A surface Ni atom (bonded to H and 4 Si, and to Si of the adsorbate; 0.1 Å above the adsorbate-free surface's top heavy atom) beside reacted SiH2 (split into SiH (on Ni and Si) and H (on Ni)) on pristine NiSi(010) in the Pnma setting with b as the smallest lattice parameter (adsorbate coverage of 0.89 per nm²) was studied in r2SCAN ΔSCF on r2SCAN+rVV10 geometries (remark: its lab check passed, but had no case like this; the thin slab distorts; the surface is metastable, as it has a lower form; other products may be lower), where its binding energy offset of the nickel 2p3/2 photoemission peak from the substrate's own peak equals -0.23 eV, its initial-state contribution to the Ni 2p3/2 core-level shift relative to the substrate peak equals -0.31 eV and its final-state relaxation term in BE(Ni 2p3/2) − BE(substrate Ni 2p3/2) equals 0.08 eV.

A Ni atom (bonded to 4 O) of gaseous bis(acetylacetonato)nickel (Ni(acac)2) (isolated molecule) was studied in HSE06 ΔSCF on r2SCAN+rVV10 geometries (remark: its lab check passed, but lacked some of these elements; functionals disagree widely; less sure for a transition metal in a compound), where its nickel 2p3/2 core-electron binding energy shift (ΔCEBE) from Ni bonded to 4 C in gaseous Ni(CO)4 equals -0.74 eV.